Computed values

diffusion of the pair of substitutional Cl and a vacancy on Ni sites along the Σ5 (210)[001] symmetric tilt grain boundary in CsCl-type NiAl was studied in RPBE (remark: not checked against measurements), where its point-defect segregation energy from bulk NiAl (negative if exothermic) equals -1.52 eV.